Computed values

[r2SCAN] monoclinic Sb₂Te₂Se [P2₁/m]: hole effective mass (harmonic mean over directions) = 0.254 mₑ
[PBEsol] Tl2NaIrF6 [Fm-3m]: volume = 15.4 Å3/atom